Calculated properties

1. Ag3Ca2 in Immm, lattice fixed to that of Ca2Pd3: HSE12s computed energy gap 0.00 eV